- rutile GeO2 (P42/mnm), Cd on Ge's site, in its lowest form at each charge: DD-r2SCAN (remark: not checked against measurements) defect relaxation volume in charge state -1 at E_F = E_VBM 13.2 Å³, relaxation volume for q = -1, E_F at the CBM 4.8 Å³
- the reaction CH3CH(CH3)OH* → CH3C(CH3)OH* + H* on Pt(111): rev-vdW-DF2 (remark: not checked against measurements) ΔE_rxn (species adsorbed separately) -0.25 eV
- reaction Al(C2H5)3Cl(a) + Cu(a) → Al(C2H5)2Cl(a) + Cu(C2H5)(a) on Al/Cu-terminated (001) η2-CuAl (axis setting b < c < a): rev-vdW-DF2 (remark: the saddle is only one stage's, and another may be higher; DFT didn't follow the whole path) transition-state Al–C bond length for the bond being broken 3.03 Å, TS C···Cu distance (bond formation) 1.97 Å, magnitude of the imaginary frequency at the transition state in the rigid-slab approximation 48 cm^-1, net adsorbate charge at the transition state from Bader analysis -0.92 e, ΔZPE‡ (forward) -0.04 eV
- outdiffusion of hydrogen at the Mo3Si(110) surface with Si termination, most weakly bound H of a 10.3 atoms/nm² adlayer (7 per cell), others left on the surface, from its most stable site ≤2.15 Å deep to the most stable surface site, no tunneling: rev-vdW-DF2 + harmonic transition-state theory (remark: not checked against measurements; a lower route may have been missed) log₁₀(k/s⁻¹) at 200 °C 9.4, log₁₀(k/s⁻¹) at 300 °C 10.1, log₁₀(k/s⁻¹) at 400 °C 10.6
- Si-Si bond of SiHF-Si on an edge of an H-terminated ten-atom silicon cluster (a (100) surface model), oxidized by peroxyacetic acid in the presence of HF in water, 3 explicit H2O added, c(etchant) = 1 mol/L, etchant parts already associated, alternative path other than the lowest, one-step oxidation: ωB97M-V/SMD//B3LYP-D4 (remark: this method missed its lab check) Δ‡G at 25 °C (greatest increase from the reactants or any preceding local minimum) 78.1 kJ/mol
- 4H-SiC (P63mc), Mg on Si's site next to interstitial F, 4H polytype, charge 0, Cs symmetry, local vibrational mode: the 5th highest of 6, mostly of atoms other than the defect's F and Mg, in a phonon gap: r2SCAN (remark: its lab check passed, but had no case like this) vibrational frequency in the harmonic approximation 672 cm^-1, harmonic vibrational frequency with carbon-13 substituted for carbon-12 at a neighbouring site 2.29 Å from the defect's magnesium atom 653 cm^-1
- monoclinic HfO2 (P2_1/c), complex of F incorporated on the O sublattice and In incorporated on the Hf sublattice, +1 charge state, spin-1/2, at the O site with 3 Hf neighbors at an average distance of 2.08 Å, near-C1 symmetry: r2SCAN on HSE06 geometries sum of F atomic spin populations 0.00 electrons, sum of Hf atomic spin populations -0.04 electrons, sum of In atomic spin populations 0.00 electrons, sum of O atomic spin populations 1.04 electrons
- the gas-phase dissociation Ge(dmae)2 → Ge(dmae) + dmae, dmae: 2-dimethylaminoethoxo: ωB97M-V//ωB97X-D3(BJ) (remark: not checked against measurements) bond strength (BDE, 0 K) 4.14 eV